First-principles data

HfVCo4 (F-43m), Sc substituting for Hf, 1 in 4 by LDA (remark: doubtful) → M_tot per cell 0.020 μ_B
FeNi2 (No. 164), neutral Fe-on-Ni antisite, 27-atom host supercell, Fe-rich regime by r2SCAN+rVV10 (remark: doubtful: it includes the strain energy of another functional's geometry) → formation energy -0.08 eV
rhombohedral Ba2BiO6Ta, Sb-for-Bi substitution, 1 out of 4 by revTPSS (remark: doubtful: it includes the strain energy of another functional's geometry) → energy of substitution 0.10 eV
Cu2In4Sr3 (No. 12) by PET-MAD-S 1.6 (machine-learned potential) → V/N 27.1 Å3/atom
CaZn4Ge3 (P4/mmm), neutral O interstitial, 32-atom cell, from the pure elements by MACE-MPA-0 (machine-learned potential) → formation energy -0.31 eV
AgGe2Sr2 (No. 12), neutral C interstitial, 30-atom cell, μ_i = μ_i(pure element) by PBEsol → formation energy 1.97 eV
AgCa4Pt3 (No. 166) by r²SCAN → average DOS within approximately ±0.2 eV of the Fermi level 0.243 states/eV per atom
Au2Cu3InSn6 (R-3) by rev-vdW-DF2 → average DOS within approximately ±0.4 eV of the Fermi level 0.383 states/eV per atom
Ga5InPSb5 (No. 156), Zn-for-Ga substitution (site 1 of 5), 1 out of 20 by SevenNet-l3i5 (machine-learned potential) → energy of substitution 0.04 eV
AlAs6In5(10-10) surface (No. 157), 6.4 Å thick film by N12-SX → computed energy band gap 1.64 eV
S2Se6Sn3Ti, sheet by r²SCAN → CBM depth below vacuum 5.90 eV
Co2NbTe3 (No. 11) by LDA → net spin moment 0.30 μB/atom
Zr3As2, (001) film, about 10 Å thick by HSEsol → workfunction 4.01 eV
CaGe2Rh2(100) surface (No. 139), 8.2 Å thick film by r²SCAN → mean nearest-neighbour (NN) spacing 2.549 Å, vertical distance between the film's topmost and bottommost nuclei 6.473 Å, closest atom–atom distance 2.395 Å
FeP4Ru3 (No. 5) by r²SCAN → ΔE_f -0.29 eV atom⁻¹
B4InSb5 (No. 8), neutral vacant Sb site (next to 3 B), 30-atom host supercell by HSE06 → average DOS within approximately ±0.4 eV of the Fermi level 0.125 states/eV per atom
La3Pt2Si4 (No. 12) by OFR2 → computed energy band gap 0.00 eV
OTi3Zn2(001) surface (No. 213), 5.1 Å thick film by PBEsol+DMFT → largest long-lived d-shell local moment in the paramagnetic state 0.645 μ_B, largest instantaneous d-shell magnetic moment 1.757 μ_B, quasiparticle mass enhancement 1.473
Ca4Pd5Zr (No. 123) by PET-MAD-S 1.6 (machine-learned potential) → lowest ω_opt(Γ) (< 0 if imaginary) 34.82 cm^-1
InN6Sc2Y3 (No. 164), neutral vacant N site (next to 3 Sc and 3 Y), 48-atom cell, μ_i = μ_i(pure element) by r²SCAN → formation energy 3.84 eV
ordered In0.25Al0.75P0.25As0.75 (No. 25), Mg-for-Al substitution (site 3 of 3), 1 out of 12 by LDA → energy of substitution 0.95 eV
BHf3Se3(010) surface (No. 11), 7.1 Å thick film by PBEsol → workfunction 4.35 eV
AgNbPd14 (No. 123), Zn-for-Pd substitution (site 1 of 5), 1 out of 28 by r²SCAN → lattice parameter a 5.607 Å, c-axis length 7.691 Å, doped-site bond distance d_avg, averaged over the 12 nearest neighbours 2.747 Å, atomic volume change ΔΩ/Ω_0 -0.335 %
ordered SrCuInSe1.5S1.5 (No. 8) by r²SCAN → average distance from S to the nearest atom 2.324 Å, average distance from Se to the nearest atom 2.494 Å